Calculations on C on O's site next to Si on Zr's site in monoclinic ZrO2 (P21/c) (charge +2, on the O site with 3 Zr at 2.05 to 2.16 Å) with r²SCAN yield a QTAIM charge of a single O atom 5.4 Å away from the defect centre of -1.34 e.

Calculations on Al(CH3)2Br* dissociation into Al(CH3)Br* and CH3* on the Al/Sc-terminated Al3Sc(111) surface with rev-vdW-DF2 (remark: this method puts whole depositions too far uphill) yield a ΔE_r (each adsorbed species calculated separately) of -0.15 eV.

Calculations on Cd on In's site in bixbyite In2O3 (Ia-3) (charge -1, on the In site with 6 O at 2.13 to 2.23 Å, atom: In with 6 O at 2.14 to 2.20 Å, 3.4 Å from the defect) with HSE06 ΔSCF on r2SCAN geometries (remark: such values missed their lab check, which had only other elements) yield an In 3d XPS chemical shift vs. the equivalent site in the defect-free crystal of -0.44 eV and an In 3d core-level binding energy shift relative to the average over In sites in the perfect crystal of -0.48 eV.

Calculations on the aqueous cleavage of the Si-O bond of SiH(OSiH3)2-OSiH3 (a cluster model of hydrogen silsesquioxane) by acid hydrolysis with H3O⁺ (3 additional explicit water molecules, 1 M etchant, associative pathway, not the lowest path found) with ωB97M-V/SMD//B3LYP-D4 (remark: this method missed its lab check; probably too high, as the hydronium must stay beside the bond) yield a Gibbs free energy of activation ΔG‡ at 25 °C for the greatest climb from the reactants or any previously reached minimum of 92.4 kJ mol⁻¹.

Calculations on an N atom (bonded to 2 C and Hf, and to Zn of the surface) of intact adsorbed HfCp(NMe2)3 on clean a-InGaZnO4 slab (surface coverage 0.86 nm⁻²) with PBEsol ΔSCF on r2SCAN+rVV10 geometries (remark: not checked against measurements; one small patch, and a learned potential made the glass) yield a XPS N 1s chemical shift referenced to N bonded to 2 C and one Hf in gaseous tris(dimethylamido)cyclopentadienylhafnium of 1.21 eV.

Calculations on Ag lattice-matched in-plane to an Pd(111) substrate (3 ML film) with r2SCAN+rVV10 (remark: the program warned about an electronic state; the slab's magnetism may be an artefact) yield an E_vac − E_F of 4.69 eV, a closest film–substrate contact to Pd, first film layer of 2.82 Å, a mean Bader charge per first-layer atom of 0.06 e, a layer-resolved Hirshfeld spin moment per atom of the top layer, absolute value of 0.00 μB and a first moment of the top layer's d-projected DOS relative to E_F of -4.50 eV.

With optB88-vdW//rev-vdW-DF2, we obtain for the reaction CH3CO* → CH3C* + O* on Ru(10-15) (remark: the same calculation in rev-vdW-DF2 missed its lab check) an E_TS − E_IS, with the adsorbed reactant as initial state of 0.59 eV.

Calculations on HfN (Fm-3m) (in tension along [100], other stresses relaxed) with r²SCAN (remark: past the first instability in r2SCAN) yield an elastic strain energy per atom under a tensile strain of 8.8% of 115.4 meV per atom, an elastic strain energy per atom under a tensile strain of 10% of 142.4 meV per atom, an elastic strain energy per atom under a tensile strain of 11% of 164.2 meV per atom, an elastic strain energy per atom under a tensile strain of 12.5% of 196.6 meV per atom and an elastic strain energy per atom under a tensile strain of 15% of 249.5 meV per atom.

With GGA-PBEsol, we obtain for a Cu cluster of 3 atoms on θ-TaN(0001) with the next N layer fully replaced by NH (best structure from the search, no reaction with the substrate) (remark: the same calculation in r2SCAN+rVV10 missed its lab check; an idealized termination) a cluster binding energy per atom vs. separated adatoms on the surface (positive = bound) of 0.35 eV, a dissociation energy for loss of one atom as an isolated adatom of 1.14 eV, an excess energy per atom relative to the bulk metal of 1.70 eV and a cluster binding energy per atom with respect to atoms in vacuum (> 0 if bound) of 2.37 eV.

Calculations on the unimolecular decomposition of CrOBr(g) to CrO(g) and Br(g) with PBE0-D3(BJ)//ωB97X-D3(BJ) (remark: not checked against measurements) yield a 0 K bond dissociation energy of 3.65 eV.

Calculations on an In atom (bonded to 5 O; 3.73 Å from the defect) at an O vacancy (charge 0; the missing O was bonded to 1 In and 2 Ga; nearest metals Ga at 1.6 Å, Ga at 1.6 Å, In at 2.1 Å, Zn at 3.2 Å and In at 3.2 Å) in amorphous InGaZnO_x (In/Ga/Zn molar ratio 2/1/1) with HSE06 on r2SCAN geometries (remark: such values missed their lab check, which had only other elements; a learned potential made the glass; the sign means little, as η is near 1) yield a ¹¹⁵In NMR quadrupolar coupling parameter C_Q of -295 MHz.

With PBEsol + Landauer transport, we obtain for the bcc Mo(110) / 7 atomic planes of Ta-terminated WC-type TaN(0001) / bcc Mo(110) junction (listed from the bottom up, matched at 15:14:15 surface cells, strained by up to 0.9%, close-packed rows parallel) (remark: the same calculation in r2SCAN missed its lab check on sharp joins of pure metals; an idealized interface) a specific resistance (resistance × area) of 34.4 fΩ m², an average probability of electron reflection of 97.6 % and a Landauer conductance per unit cross-sectional area of 0.02837 ×10¹⁵ S/m².